DFT results

Q: What does DFT-HSE06 give for a C vacancy near the interface of nitrided SiO2 on the polar faces of 4H-SiC (1.3 Å into the 4H-SiC from interface 1, the Si face, (0001), of 4H-SiC against nitrided SiO2, at a site bonded to 4 Si) (remark: one site in one model; the defect moves or rebonds away from this site; this method missed its lab check; includes rebonding)?
A: The vertical transition level for charge +1 to 0 above the VBM of 4H-SiC is 2.72 eV, the relaxation energy after the vertical transition from charge +1 to 0 is 0.82 eV, the vertical transition level for charge 0 to +1 above the VBM of 4H-SiC is 0.64 eV, the relaxation energy after the vertical transition from charge 0 to +1 is 1.26 eV and the mass-weighted structural difference between the equilibrium geometries in charge states +1 and 0 is 11.5 amu^½ Å.

Q: What does vdW-DF2 give for SiH2(NEt2)2 adsorbed on bare Ta(110) (adsorbed without dissociation, 0.81/nm²) (remark: at best metastable, as a reacted form is lower in r2SCAN+rVV10)?
A: The shortest Si_ads–Ta_surf bond distance is 2.70 Å.

Task: estimate the DFT-HSE06 result for a substitutional Re impurity at the Al site in corundum (Al2O3) (μ_tot(q = +1) = 3 μB, μ_tot(q = 0) = 2 μB).
Answer: generalised configuration coordinate offset ΔQ between the +1 and 0 charge states 0.97 amu^½ Å and largest atom displacement on changing charge state, +1/0 0.08 Å

Task: estimate the one-shot HSE06 on r2SCAN+rVV10 orbitals and geometries result for a free-standing (112) slab of tetragonal (P42/nmc) Hf0.5Zr0.5O2 with 8 cation layers (Miller indices referred to a 3.6 × 3.6 × 5.2 Å cell, alternating Hf and Zr planes, 1 O each replaced by 2 F per surface per 37 Å² cell) (remark: not checked against measurements; it may have no barrier to the lower form; rough, as the bare film leaves this phase; only metastable).
Answer: ΔE per O → 2 F exchange vs. the bare slab (HF in, H2O out, negative if favorable) -2.720 eV

Q: What does r2SCAN ΔSCF on r2SCAN+rVV10 geometries give for a C atom (in C4H12NSi; bonded to N and 3 C) of the adsorbed product of the step N-H* + SiH2(NHtBu)2 → N-SiH2(NHtBu)* + tBuNH2 on (0001) face of beta-Si3N4 bearing 6.0 NH2 and 6.0 NH species per square nanometre (coverage 0.67 × 10¹⁴ cm⁻²) (remark: not checked against measurements; the product may have lower forms)?
A: The initial-state part of the C 1s shift (relative to C bonded to N and 3 C in gaseous SiH2(NHtBu)2) is -0.18 eV.

Q: What does r2SCAN ΔSCF on r2SCAN+rVV10 geometries give for an N atom (in C10H24N3W; bonded to C and W) of the adsorbed product of the step W(NtBu)2(NMe2)2 → W(NtBu)2(NMe2)* + NMe2* on bare TiN (100) substrate (coverage 0.86 × 10¹⁴ cm⁻²) (remark: its lab check passed, but had no case like this; the product may have lower forms)?
A: The N 1s core-level binding energy (CLBE, Fermi-level reference, aligned to one measured peak) is 397.42 eV, the N 1s BE shift from the substrate signal is 0.20 eV, the N 1s initial-state shift vs. the substrate line is -0.07 eV and the final-state relaxation term in BE(N 1s) − BE(substrate N 1s) is 0.27 eV.

Task: estimate the r2SCAN+rVV10 result for Hf0.5Zr0.5O2:Mg (Pca2₁, 6.25% cation-site substitution, 3.12% of O sites vacant for charge balance) ((111) film, 0% biaxial strain, Hf15Zr15Mg2O62 SQS cell, homogeneous polarization switching via Pbcm with O crossing the cation planes) (remark: this method missed its lab check; real films switch at far lower fields).
Answer: homogeneous-switching coercive field from the path's steepest slope, forward 19.5 MV/cm and intrinsic coercive field from the maximum slope of the switching path, backward 15.5 MV/cm

Q: What does DFT-HSE06 give for a substitutional Ba impurity at the Zn site in zincite (ZnO) (zero net charge)?
A: The Ba–O distance to the 3 nearest O neighbors is 2.40 Å, the Ba–O stretching force constant for the 3 nearest O neighbors is 6.5 eV/Å², the separation between barium and its 4th closest neighboring oxygen atom is 2.46 Å and the k_stretch(Ba–O) for the 4th nearest O is 4.9 eV/Å².